Simulation summary

ZrGeSeS3 [Cmc21] was studied in r2SCAN+rVV10, where its elastic constant (C11) equals 130 GPa, its elastic constant (C12) equals 16.5 GPa, its elastic constant (C13) equals 14.6 GPa, its elastic constant (C22) equals 33.8 GPa, its elastic constant (C23) equals 14.3 GPa and its elastic constant (C33) equals 74.4 GPa.
Within r2SCAN, MgMn2Pd9 [P4/mmm] is found to have an elastic constant (C11) of 191 GPa, an elastic constant (C12) of 138 GPa, an elastic constant (C13) of 135 GPa, an elastic constant (C33) of 190 GPa, an elastic constant (C44) of 77.4 GPa and an elastic constant (C66) of 77.8 GPa.
Within r2SCAN, Sc7Te [Cmcm] is found to have an elastic constant (C11) of 104 GPa, an elastic constant (C12) of 32.4 GPa, an elastic constant (C13) of 49.6 GPa, an elastic constant (C22) of 101 GPa, an elastic constant (C23) of 39.1 GPa and an elastic constant (C33) of 109 GPa.
AlIrF6 [R-3] was studied in r2SCAN, where its elastic constant (C11) equals 102 GPa, its elastic constant (C12) equals -1.2 GPa, its elastic constant (C13) equals 46.9 GPa, its elastic constant (C33) equals 118 GPa, its elastic constant (C44) equals 79.0 GPa and its elastic constant (C14) equals -38.8 GPa.
Ca2Ag3Zn2 [C2/m] was studied in r2SCAN, where its elastic constant (C11) equals 73.6 GPa, its elastic constant (C12) equals 44.1 GPa, its elastic constant (C13) equals 27.1 GPa, its elastic constant (C22) equals 84.1 GPa, its elastic constant (C23) equals 57.1 GPa and its elastic constant (C33) equals 104 GPa.
Within r2SCAN, monoclinic PdSe2 is found to have an elastic constant (C11) of 111 GPa, an elastic constant (C12) of 47.3 GPa, an elastic constant (C13) of 26.8 GPa, an elastic constant (C22) of 55.9 GPa, an elastic constant (C23) of 24.9 GPa and an elastic constant (C33) of 162 GPa.
CaZn11Al [C2/m] was studied in r2SCAN, where its elastic constant (C44) equals 72.3 GPa, its elastic constant (C55) equals 57.7 GPa, its elastic constant (C66) equals 57.9 GPa, its elastic constant (C15) equals -0.9 GPa, its elastic constant (C25) equals -0.1 GPa and its elastic constant (C35) equals 0.4 GPa.
Within r2SCAN, Cr6C3N [C2/m] is found to have an elastic constant (C44) of 156 GPa, an elastic constant (C55) of 104 GPa, an elastic constant (C66) of 188 GPa, an elastic constant (C15) of 11.0 GPa, an elastic constant (C25) of -30.3 GPa and an elastic constant (C35) of 57.2 GPa.